DFT results

1. lithium calcium magnesium oxide (Li₂Ca₂Mg₂O₅) (No. 164), on the lattice of Li2Sr2Mg2O5: HSE06@PBE calculated smallest valence-to-conduction band gap at the same k-point 5.186 eV
2. hafnium diselenide (No. 141): DFT (PBEsol) lowest Γ-point phonon frequency excluding acoustic modes (imaginary reported as negative) -44.76 cm^-1
3. ordered Mg₀.₅Zn₀.₅I₂ (No. 141): PET-MAD-S 1.6 (machine-learned potential) (remark: without LO-TO splitting) maximum zone-center phonon frequency (no LO-TO splitting) 119 cm^-1
4. Ti3VSi8 (Amm2), -2.4% biaxial strain in the (001) plane: r2SCAN meta-GGA average DOS within approximately ±0.4 eV of the Fermi level 0.330 states/eV per atom, E_strained − E_unstrained 20.07 meV per atom, direction-averaged in-plane stress σip (positive for tension) -10.09 GPa